First-principles data

formula & space group & system & functional & remark & result \\
\hline
MoO3-II & - & (0 0 1)-oriented surface, outermost layer O, subsurface Mo & r2SCAN+rVV10 & - & energy per unit area to cleave the crystal 26.6 meV/Å^2; directionally averaged tensile surface stress 0.4 N/m \\
BaNiO2 & Cmcm & Cl on O's site & DD-RSH-CAM & - & transition level ε(0/+1) measured from the VBM 1.54 eV; donor ionization energy (0/+1) 3.03 eV \\
ScSbS3 & P21/m & (001) surface, ending in 2 S over Sb & r2SCAN+rVV10 & - & energy per unit area to cleave the crystal 17.1 meV/Å^2; directionally averaged tensile surface stress 0.1 N/m \\
HfZrO4 & Pc & Ga on Hf's site next to Si on Hf's site, an ordered alloy & r²SCAN & some electrons of Ga_Hf–Si_Hf(-3) may be the host's own & metastable transition level ε(-3/-2) measured from the VBM 4.27 eV \\
Ca2PdAuAs2 (calcium palladium gold arsenide) & P-6m2 & (0001)-oriented surface, outermost layer Ca, subsurface PdAs & r²SCAN & - & E_vac − EF 2.86 eV \\
MnCo3Al2 & P-3m1 & (10-10) surface, ending in MnCo2Al over Co2Al2 & r²SCAN & - & outward displacement of the outermost Mn atoms relative to the slab centre 0.01 Å; outward displacement of the outermost Co atoms relative to the slab centre -0.07 Å; outward displacement of the outermost Al atoms relative to the slab centre -0.07 Å \\
CoFeMnAl & Fm-3m & random alloy & r²SCAN & The cell didn't keep the structure that is given, since it was strained by 4%, so its values are those of a distorted form & mean magnitude of ms(Co) inside atomic spheres 1.34 μ_B; mean magnitude of ms(Fe) inside atomic spheres 2.64 μ_B; mean magnitude of ms(Mn) inside atomic spheres 3.19 μ_B; mean magnitude of ms(Al) inside atomic spheres 0.12 μ_B \\
orthorhombic ZnGeN2 & - & Zn_Ge center & r2SCAN with HSE06 band edges & - & ZPL (h⁺ capture at q = -2) 1.72 eV; Franck-Condon shift dFC for capture of a hole by a center of charge -2 0.22 eV; PL peak position for radiative hole capture by the -2 charge state 1.50 eV; photoluminescence linewidth at room temperature for recombination of a valence-band hole with the defect in charge state -2 0.25 eV \\